Calculated properties

When an Sn atom dissolved interstitially in amorphous W50Si20N30 (initially placed in the largest voids and relaxed, averaged over sites) is calculated with r2SCAN (remark: a learned potential made the glass), the Bader charge of Sn (at the easiest hop's saddle) is 0.19 e, the Bader volume of Sn (at the easiest hop's saddle) is 19.7 Å³, the magnetic moment of Sn (at the easiest hop's saddle) is 0 μB and the distance from Sn to its nearest atom (at the easiest hop's saddle) is 2.57 Å. We ran r2SCAN on Sn at an Ta site in a-Ta40W35Si25 (avg. over sites) (remark: a learned potential made the glass) and found that its Bader charge of Sn is -0.02 e, its Bader volume of Sn is 17.7 Å³, its magnetic moment of Sn is 0 μB and its distance from Sn to its nearest atom is 2.67 Å. We ran r2SCAN on Sn interstitial in a-SiOCN with 11% H (q = 0, cell-to-cell mean) (remark: the glass is a bond-switching model) and found that its Bader charge of Sn (at the transition state of migration) is 1.04 e, its net spin moment (at the transition state of migration) is 0.0 μB, its distance from Sn to its nearest atom (at the transition state of migration) is 1.82 Å and its strain energy of the glass (at the transition state of migration) is 4.98 eV. We ran r2SCAN on Sn diffusion via vacancies in RuSi in #221 (from substitutional Sn on the Ru sublattice plus an Ru vacancy, the most stable pair having Sn on an Si site) and found that its Bader charge of Sn (in the lowest state) is 0.67 e, its magnetic moment of Sn (in the lowest state) is 0 μB, its relaxation volume (in the lowest state) is 8.0 Å³, its shortest Sn-Ru distance (in the lowest state) is 2.62 Å and its shortest Sn-Si distance (in the lowest state) is 2.62 Å. When SnO in P4/nmm (litharge structure) is calculated with r²SCAN+rVV10, the Bader charge of Sn (on the site beside 4 O) is 1.33 e and the Bader charge of O (on the site beside 4 Sn and 4 O) is -1.33 e.